Computed values

molybdenum (Mo) [Im-3m, cubic], kink in the [1-11]-oriented step on the (110) surface, unreconstructed, from the vicinal (17 14 -5) and (15 10 -3) surfaces with kinks 11.7 and 9.9 Å apart and terraces 9.1 and 8.7 Å wide, mean of its two sorts of kink by LDA on rescaled PBEsol geometries (remark: the same calculation in r2SCAN+rVV10 missed its lab check) → mean distance between thermal kinks (estimated at 25 °C for independent kinks) 32000 nm, mean distance between thermal kinks (estimated at 200 °C for independent kinks) 330 nm